Computed values

[r2SCAN meta-GGA] Ca₂MgCrN₄ (Pmn2₁, No. 31): average partial charge on calcium by Bader partitioning = 1.48 e, average partial charge on magnesium by Bader partitioning = 1.69 e, average partial charge on chromium by Bader partitioning = 1.83 e, average partial charge on nitrogen by Bader partitioning = -1.62 e
[r2SCAN+U] KCr(PO4)F (Pna21): mean K Bader volume = 19.7 Å³, mean Cr Bader volume = 7.6 Å³, mean P Bader volume = 2.8 Å³, mean O Bader volume = 15.3 Å³, mean F Bader volume = 13.0 Å³
[r2SCAN meta-GGA] Ti₃Rh₅ (Pbam, No. 55): 400–700 nm absorption cross section per volume of a sphere in water in the small-particle limit = 7.6 μm²/μm³, 700–1350 nm absorption cross section per volume of a sphere in water in the small-particle limit = 3.5 μm²/μm³
[r2SCAN meta-GGA] SmAg₂Ge₂ (I4/mmm, No. 139): plasma energy ħω_p = 4.35 eV, root mean square (RMS) electron velocity on the Fermi surface = 8.59 ×10⁵ m/s, ρ0 × λ = 22.9 ×10⁻¹⁶ Ω m², ħω_p,min = 3.88 eV, ωp,max = 4.56 eV, figure of merit ρλ along the optimal transport axis = 22.2 ×10⁻¹⁶ Ω m²